interstitial O in amorphous In-Ga-Zn oxide (In:Ga:Zn = 3:1:2), at a site where it rests at charge 0 as a peroxide ion, with O bonded to In at 2.12 Å, In at 2.20 Å, and O bonded to Zn at 2.03 Å, In at 2.19 Å, In at 2.27 Å by DD-PBE0 (remark: a learned potential made the glass; not checked against measurements, and a related check on crystals missed; one site in one model) -> (0/-2) thermodynamic transition level below the conduction band edge 1.08 eV, (0/-2) thermodynamic transition level above the valence band edge 1.94 eV
bare, unpassivated NiSi(010) (space group No. 62, Pnma setting, b shortest), surface Si atom (bonded to 4 Ni and Si, and to N of the adsorbate; 0.2 Å above the adsorbate-free surface's top heavy atom) beside intact adsorbed SiMe3(NMe2), surface coverage 0.89 nm⁻² by r2SCAN ΔSCF on r2SCAN+rVV10 geometries (remark: its lab check passed, but had no case like this; the thin slab distorts; the surface is metastable, as it has a lower form) -> Si 2p3/2 XPS peak position on a Fermi-referenced binding-energy scale calibrated with one measured line 99.89 eV, Si 2p3/2 CLS relative to the substrate component 0.32 eV, Si 2p3/2 initial-state shift vs. the substrate line 0.29 eV, Si 2p3/2 XPS shift due to final-state effects, measured from the substrate's own peak 0.03 eV